Computed values

Q: What does DFT-PBEsol give for InAlSb2 in Pmn21?
A: The hole mass (harmonic mean over directions) is 0.096 m_e.

Task: estimate the DFT-PBEsol result for Al4PAs3 in Cm.
Answer: volume 22.3 Å³ per atom

Task: estimate the DFT (r2SCAN) result for Mo3Nb3CN5 in P4mm.
Answer: density of states within about 0.4 eV of the Fermi level 0.410 states/eV per atom

Q: What does RPBE give for NiCoS2 in P-3m1 (remark: doubtful: it includes the strain energy of another functional's geometry)?
A: The formation energy is -0.13 eV per atom.

Q: What does DFT (r2SCAN) give for Na2ZnHfO4 in C2/m (+3.6% shear strain between [010] and [100])?
A: The lowest optical phonon at the zone centre (negative if imaginary) is 106.6 cm⁻¹.

Q: What does DFT-PBEsol give for a sheet of SnPtSe4?
A: The ionization potential is 5.53 eV.

Q: What does DFT-PBEsol give for Ni3O4 in I41/amd (on the lattice of Mn3O4) (remark: doubtful)?
A: The computed band gap is 0.00 eV.

Task: estimate the PET-MAD-S 1.6 (machine-learned potential) result for HfZrN2 in P-6m2 (uniaxial strain ∥ [0001]: +3.6%).
Answer: energy relative to the unstrained cell 22.65 meV/atom and uniaxial stress, positive in tension 17.15 GPa